compound & symmetry & method & remark & result \\
\hline
Na$_{3}$CeHo$_{2}$S$_{6}$ & C2/m & DFT (r2SCAN) & 4f levels left out & computed bandgap energy 0.8 eV \\
cesium lanthanum uranium sulfide Cs₃La₃US₈ & R-3m, no. 166 & r2SCAN+rVV10 shifted to the HSE06 gap & - & computed absorption onset relative to the band gap 0.04 eV; direct absorption edge (α = 10 μm⁻¹) 4.73 eV; 589 nm absorption coefficient due to k-conserving transitions 0.00 per μm; theoretical maximum power conversion efficiency of a 0.5 μm thick solar cell from direct absorption 7.9 % \\
Fe2HfSnO6 & P1 & r2SCAN+U & - & V$_{zz}$ at the Hf nucleus 6.87 ×10²¹ V/m²; asymmetry parameter of the electric field gradient at Hf 0.66; absolute value of eQV_zz/h at the hafnium nucleus 560 MHz; max. NQR freq. (Hf) 114 MHz; V$_{zz}$ at the Sn nucleus 3.43 ×10²¹ V/m²; asymmetry parameter of the electric field gradient at Sn 0.76 \\
C$_{16}$H$_{10}$CoN$_{12}$ & C2/m & r2SCAN+rVV10 & - & Co 3d orbital occupancy per atom 7.2; occupied Co 3d band center relative to the valence band maximum -1.88 eV; C 2p orbital occupancy per atom 2.6; occupied C 2p band center relative to the valence band maximum -5.33 eV; N 2p orbital occupancy per atom 3.5; occupied N 2p band center relative to the valence band maximum -5.11 eV \\